First-principles data

The (201) surface plane of orthorhombic Li₃Zn₂F₇ [Cmc2₁] was studied in r2SCAN, where its γ_surf equals 0.71 J/m2. Within r2SCAN, hexagonal BaYZn₂Ge₂ [P6₃/mmc] is found to have an enthalpy of formation of -0.66 eV per atom. trigonal Ba₄Ta₂O₉ [P321] was studied in HSE06, where its calculated E_g equals 5.70 eV. Within r2SCAN, the (101) surface plane of orthorhombic La₂Pt₄Al₃ [Cmce] is found to have a γ_surf of 1.21 J/m2. cubic Cs₂HgAsBr₆ [Fm3̄m] was studied in G0W0 from r2SCAN, where its reduction in band dispersion at E_F by G₀W₀ corrections to r²SCAN equals -3 %, its occupied quasiparticle bandwidth from one-shot GW on r2SCAN equals 7.37 eV and its G_0W_0(r²SCAN) QP spectral weight Z at the Fermi energy equals 0.684. Within r2SCAN, CaGeO3 [C2/c] is found to have a r2SCAN phonon thermal conductivity in the a direction at 300 K from Boltzmann transport theory of 4.64 W/mK, a r2SCAN lattice thermal conductivity κ_L in the b direction at 300 K from the phonon Boltzmann equation of 3.74 W/mK, a κ_ph ∥ c (300 K, BTE, r2SCAN) of 6.18 W/mK, a phonon mean free path at 50% cumulative lattice thermal conductivity at 300 K (BTE, r2SCAN) of 18.5 nm, a κ_L (avg., isotopically pure, 300 K, r2SCAN-BTE) of 4.96 W/mK and a four-phonon (4ph) share of scattering among the phonons responsible for heat transport at 300 K from the Peierls–Boltzmann equation in r2SCAN of 8.4 %. monoclinic Mn₂InW₃Se₈ [Cm] was studied in r2SCAN, where its shear modulus G equals 31 GPa and its Young's modulus of elasticity equals 82 GPa. Within PBEsol, the (210) surface plane of orthorhombic AsHS₂ [Pna2₁] is found to have a γ_surf of 0.11 J/m2.